Calculated properties

We ran LAK on r2SCAN geometries on an In atom (bonded to 6 O at 2.06 to 2.64 Å) in amorphous indium gallium zinc oxide with an atomic ratio of In:Ga:Zn = 2:2:1 (quenched sample no. 6, free of defects) (remark: such values missed their lab check, which had only other elements; a learned potential made the glass) and found that its ¹¹⁵In nuclear quadrupole coupling constant (C_Q) is -151 MHz.

We ran r²SCAN on KAu3Sn3 in Pmmn (r2SCAN-relaxed structure, a < b < c) and found that its ballistic conductance per unit area across the (111) plane is 0.379 ×10¹⁵ S/m².

When the etch step (*Si)2(*SiH)Si(OH) + HBr(g) → (*Si)(*SiH)SiBr(OH) + *SiH (HBr breaking the Si-Si back bond) on Si(100)-(2×1), with one OH and one H on each dimer, and every OH on the same side of the row (1.18 nm² cell) is calculated with HSE06-D3(BJ)//r2SCAN+rVV10 (remark: not checked against measurements), the adsorption energy of the reactant in the initial state, negative when bound is -0.51 eV and the ΔE_rxn (separated reactants → product) is -0.58 eV.

When a free-standing (100) film of 4 cation layers cut from body-centred tetragonal (P42/mnm) AlN (indices defined for lattice constants 5.3, 5.3, 3.1 Å, nothing adsorbed) is calculated with HSE06 on r2SCAN+rVV10 geometries (remark: not checked against measurements; the k-mesh can miss a band edge), the depth of the bulk conduction band minimum below the mean vacuum level of the two faces is 1.38 eV.

We ran transition-state theory on optB88-vdW//r2SCAN+rVV10 (no better than guessing on published processes) on the initial uptake of bis(ethylcyclopentadienyl)ruthenium after the inhibitor butylphosphonic acid (100 Pa; a full layer wherever it stays) on Si(100)-(2×1), with one H on each dimer atom versus methylated amorphous SiO2 (a model of SiOCH), with 2.8 Si-CH3 and 1.4 OH per nm² (gas-phase precursor at a pressure of 10 Pa) (remark: r2SCAN+rVV10 missed its lab check on sticking probabilities; first steps on ideal surfaces, not a film's selectivity; one patch of a glass that a learned potential made; the slab may have a lower form; this approach missed its lab check on selectivity) and found that its log10 uptake rate ratio (H-terminated Si/SiOCH) at 150 °C is -53.3, its log10 uptake rate ratio (H-terminated Si/SiOCH) at 250 °C is -43.8 and its log10 uptake rate ratio (H-terminated Si/SiOCH) at 350 °C is -37.1.

When perovskite SrTiO3 with 1 Hf for Ti in 4 formula units ((001) film clamped to the lattice of SrMoO3, space group P1, pseudocubic axes a ≤ b) is calculated with r2SCAN+rVV10 (remark: not checked against measurements; for one orientation of the dopants; from finite fields, so perhaps 2-3% low), the electronic dielectric constant along a is 4.96, the ε∞ along b is 4.96 and the optical-frequency dielectric constant for E ∥ c is 4.93.

When a regular Si-N bond near the interface of Si3N4 on the polar faces of GaN (1.1 Å into the amorphous Si3N4 from interface 2, the N face, (000-1), of GaN against Si3N4, total charge 0, reaction: Si-N + H2O → Si-OH + H-N) is calculated with HISS (remark: one path at one site in one model; the bonds that change differ from those named; an end point may not be fully relaxed; may include a change elsewhere in the stack; a higher saddle may be missing; more than one step, with one saddle converged; not checked against measurements), the ΔETS vs. neutral site + H2O(g) is 1.54 eV.

When the removal of one fluorine atom from an isolated FeF3 molecule to leave FeF2 is calculated with PBE0-D3(BJ)//ωB97X-D3(BJ) (remark: not checked against measurements), the BDE(0 K) is 3.44 eV.

We ran r2SCAN+rVV10 with spin–orbit coupling on interstitial Ni inside the layer of free-standing monolayer GaSe (remark: such values missed their lab check) and found that its transition level ε(−/2−) measured from the VBM is 3.19 eV, its transition level ε(−/2−) measured down from the CBM is -0.62 eV and its ε(-1/-2) vs. vacuum is -2.87 eV.

We ran r2SCAN+rVV10 on Ca-doped tetragonal (P42/nmc) ZrO2 with Ca on 9.38% of cation sites and compensating vacancies on 4.69% of O sites (0 GPa, Zr29Ca3O61 quasirandom supercell, single configuration) and found that its volume per cation site is 33.70 Å³.

We ran optB88-vdW//rev-vdW-DF2 on the reaction cyclo[CH(SiI3)CHCHCHCH]* → (Cp)* + SiI3* on Si-terminated IrSi(011) (axes b < a < c) (remark: the same calculation in rev-vdW-DF2 missed its lab check) and found that its Ea from the adsorbed reactant is 0.89 eV and its apparent activation barrier, referenced to the gas-phase reactant is -1.00 eV.

When H + SiH2Cl2 → HCl + SiH2Cl (abstraction, gas phase) is calculated with PBE0-D3(BJ)//ωB97X-D3(BJ) (remark: the same calculation in ωB97M-V missed its lab check on activation energies; part of the path wasn't followed, so the barrier may be higher), the enthalpy barrier at 298 K with respect to the free reactants on the doublet potential energy surface is 39.2 kJ mol⁻¹.

When the reaction OH* + MeSO3H → O3SMe* + H2O (MeSO3H = methanesulfonic acid) on model SiOCH: methylated a-SiO2, 2.8 Si-CH3 nm⁻², 1.4 OH nm⁻² (1.45 nm² of surface per supercell) is calculated with rev-vdW-DF2//r2SCAN+rVV10 (remark: r2SCAN+rVV10 missed its lab check on barriers; a higher saddle may lie on the way; a lower path may exist; one patch of a glass that a learned potential made; the saddle covers only part of the step; the slab may have a lower form), the activation energy from the adsorbed state is 0.96 eV and the ΔE‡ relative to the separated reactants is 0.05 eV.

When the NH* + O* → OH* + N* step on the Al/Ni-terminated (110) facet of NiAl is calculated with harmonic transition-state theory on optB88-vdW//rev-vdW-DF2 (remark: the same calculation in rev-vdW-DF2 missed its lab check on barriers), the lg(kf/s⁻¹) at 200 °C, site-normalised, unit coverages is -3.6, the lg(kf/s⁻¹) at 300 °C, site-normalised, unit coverages is -0.7, the lg(kf/s⁻¹) at 400 °C, site-normalised, unit coverages is 1.4 and the lg(k_rev/s⁻¹) at 300 °C, site-normalised, unit coverages is 5.9.

We ran HSE06 on r2SCAN geometries on an O atom (bonded to 2 In and 1 Zn; 3.22 Å from the defect) at an O vacancy holding two H (charge 0; as two H on metals; the missing O was bonded to 3 In; nearest metals In at 2.0 Å, In at 2.2 Å, In at 2.5 Å, Zn at 2.6 Å and In at 3.6 Å) in amorphous indium gallium zinc oxide with an atomic ratio of In:Ga:Zn = 3:1:1 (remark: such values missed their lab check; a learned potential made the glass) and found that its ¹⁷O QCC (C_Q) is -5.05 MHz.

When an As DB with one Al, one Ga and one In back bond near the Al₂O₃/As-terminated In₀.₅Ga₀.₅As(001) interface (site in In₀.₅Ga₀.₅As, distance to interface 2 = 0.8 Å, lower (001) face with As termination, next to Al₂O₃) is calculated with HISS (remark: one site in one model; the defect moves or rebonds away from this site; the same calculation in HSE06 failed its lab check on Si and SiC), the defect transition level (+1/-1) above EV of In0.5Ga0.5As is 0.56 eV.